| formula | method | electronic DOS in a window of about ±0.2 eV centered on the Fermi energy [states/eV per atom] | mean magnitude of the group velocity on the Fermi surface [10⁵ m/s] | spin polarization near E_F [%] | Voigt–Reuss–Hill shear modulus [GPa] | VRH Young's modulus [GPa] | elastic stiffness coefficient c11 [GPa] | measured |
|---|---|---|---|---|---|---|---|---|
| bcc Fe | DFT (PBE) | 0.959 | 4.005 | 47.54 | 87.84 | 229.1 | 283.1 | shear modulus = 82 GPa (α, 293 K), Young's modulus = 197 GPa (refined iron), C11 = 230 GPa (α, single crystal, 298 K) |